| Formula | Case | Method | Remark | Result |
|---|---|---|---|---|
| model SiOCH: methylated a-SiO$_{2}$, 2.8 Si-CH$_{3}$ nm⁻², 1.4 OH nm⁻² | reaction O-[C3H9Si]* + SiH2I2 → O-SiH2I* + [C3H9Si]I at a full inhibitor layer of (dimethylamino)trimethylsilane (bound by SiMe3(NMe2) + H* → SiC3H9* + C2H7N; 0.7 per nm²), 1.45 nm² supercell | ωB97M-V//r2SCAN+rVV10 | not checked against measurements; one patch of a glass that a learned potential made; the slab may have a lower form | transition-state energy relative to the separated reactants 1.71 eV; barrier height measured from the adsorbed state 2.35 eV; energy of the adsorbed products relative to the separated reactants -0.47 eV; reaction energy between isolated reactants and isolated products 0.02 eV |
| a-HfO$_{2}$ with an OH site density of 6.7 sites/nm² | reaction [C4H9O3P]H* + HfCp(NMe2)3 → [C4H9O3P]Hf(C5H5)(NMe2)2* + HNMe2 (HfCp(NMe2)3 = (cyclopentadienyl)tris(dimethylamido)hafnium) at a full inhibitor layer of butylphosphonic acid (bound by BuPO3H2 + OH* → PC4H10O3* + H2O; 3.3 per nm²), less one molecule per cell,, 1.19 nm² supercell | HSE06-D3(BJ)//r2SCAN+rVV10 | not checked against measurements; from a constrained structure, not a true saddle; one patch of a glass that a learned potential made | transition-state energy relative to the separated reactants -0.72 eV; barrier height measured from the adsorbed state 0.59 eV |
| Cu(111) (clean surface) | reaction Ru(tmm)(CO)3 → Ru(tmm)(CO)2* + CO* (Ru(tmm)(CO)3 = tricarbonyl(trimethylenemethane)ruthenium) at a full inhibitor layer of pivalic acid (bound by tBuCOOH → C5H9O2* + ½ H2; 3.4 per nm²), less one molecule per cell,, 1.48 nm² supercell | rev-vdW-DF2//r2SCAN+rVV10 | not checked against measurements; an unconfirmed saddle; the inhibitors move aside, over an unknown barrier | transition-state energy relative to the separated reactants 0.10 eV; barrier height measured from the adsorbed state 0.43 eV; ΔE$_{TS}$, inhibited minus uninhibited surface, each at its best site 0.17 eV |
| W(110) (clean surface) | reaction HfCp(NMe2)3 → C11H22HfN3* + H* (by C-H scission; HfCp(NMe2)3 = (cyclopentadienyl)tris(dimethylamido)hafnium) at a full inhibitor layer of ethanethiol (bound by EtSH → C2H5S* + ½ H2; 6.1 per nm²), 1.48 nm² supercell | rev-vdW-DF2//r2SCAN+rVV10 | not checked against measurements; an unconfirmed saddle | transition-state energy relative to the separated reactants 2.56 eV; barrier height measured from the adsorbed state 2.88 eV; ΔE$_{TS}$, inhibited minus uninhibited surface, each at its best site 5.23 eV |
| Ru(0001) (clean surface) | reaction Ru(cymene)(chd) → C16H21Ru* + H* (by C-H scission; Ru(cymene)(chd) = (1,3-cyclohexadiene)(p-cymene)ruthenium) at a full inhibitor layer of acetic acid (bound by AcOH → C2H3O2* + ½ H2; 7.6 per nm²), less one molecule per cell,, 1.57 nm² supercell | rev-vdW-DF2//r2SCAN+rVV10 | not checked against measurements | transition-state energy relative to the separated reactants 1.40 eV; barrier height measured from the adsorbed state 1.88 eV; ΔE$_{TS}$, inhibited minus uninhibited surface, each at its best site 3.23 eV; energy of the adsorbed products relative to the separated reactants 0.96 eV |
| amorphous Al2O3 with 7.2 OH per nm² | reaction [C6H5S]* + MoO2Cl2 → Cl* + [C6H5S]MoO2Cl at a full inhibitor layer of benzenethiol (bound by PhSH + OH* → C6H5S* + H2O; 2.7 per nm²), less one molecule per cell,, 1.11 nm² cell | ωB97M-V//r2SCAN+rVV10 | not checked against measurements; from a constrained structure, not a true saddle; one patch of a glass that a learned potential made; the slab has a lower form; the true top may be higher | transition-state energy relative to the separated reactants -0.49 eV; barrier height measured from the adsorbed state 0.77 eV |
| hydrogenated amorphous silicon carbonitride (SiCN:H) with 39% H (modelled as Si36N22C28H54) | reaction Si-H + CH3OH → Si-OCH3 + H2 of one molecule with one Si-H bond, at one 1.49 Å bond picked for a low transition state, with the attacked Si bonded to 1 H, 2 N and 1 C, and the leaving H to 1 Si | r2SCAN+rVV10 | barely checked against measurements; the glass is a bond-switching model; other bonds change too; probably about 0.2 eV too low, to judge by coupled cluster on molecules | saddle-point energy (isolated molecule + pristine glass taken as zero) 1.04 eV; ΔE‡ relative to the molecule's lowest minimum beside the bond 1.63 eV |
| amorphous Si$_{3}$N$_{4}$ surface with 4.3 NH$_{2}$ nm⁻² and 4.3 NH nm⁻² | reaction N-H* + Hf(NMe2)4 → N-Hf(NMe2)3* + HNMe2 (Hf(NMe2)4 = tetrakis(dimethylamido)hafnium) at a full inhibitor layer of HCOOH (bound by HCOOH + NH2* → CHO2* + NH3; 4.3 per nm²), less one molecule per cell,, 1.16 nm² supercell | rev-vdW-DF2//r2SCAN+rVV10 | not checked against measurements; an unconfirmed saddle; its edge-sharing tetrahedra may be unusually reactive; one patch of a glass that a learned potential made; the slab has a lower form | transition-state energy relative to the separated reactants -0.14 eV; barrier height measured from the adsorbed state 0.80 eV; ΔE$_{TS}$, inhibited minus uninhibited surface, each at its best site 0.49 eV |